DFT results

[r²SCAN] silver lead fluoride Ag6PbF12 (space group R-3): magnitude of the Ag spin magnetic moment with spin-orbit coupling = 0.22 μB, total spin magnetic moment with spin-orbit coupling = 1.94 μB per formula unit
[r2SCAN+rVV10] lithium neptunium chloride LiNpCl6 (space group R-3): magnitude of the Np spin magnetic moment with spin-orbit coupling = 1.93 μB, total spin magnetic moment with spin-orbit coupling = 1.84 μB per formula unit